| Crystal | Symmetry | Case | Theory | Remark | Result |
|---|---|---|---|---|---|
| SrMg2Hg2 | I4/mmm, no. 139 | +2.4% biaxial strain in the (100) plane | HSE | doubtful: the k-mesh, or the interpolation on it, may be too coarse | N(E) within ~0.2 eV of EF 0.513 states/eV per atom; ΔE vs. the undeformed cell 6.969 meV/atom; mean in-plane stress σ∥ (positive = tensile) 0.319 GPa |
| FeSn4 | P4/mcc, no. 124 | - | r²SCAN | doubtful | N(E) within ~0.2 eV of EF 0.422 states/eV per atom |